Calculated properties

Compound, Symmetry, Theory, Cell volume per atom [Å3/atom]
MgHfTaN3, P63mc, r2SCAN, 11
ZrVO3, R3c, r²SCAN+U, 12
CsBiHgS3, Cmcm, HSEsol, 29
ZnTiN2, I-42d, HSE06, 12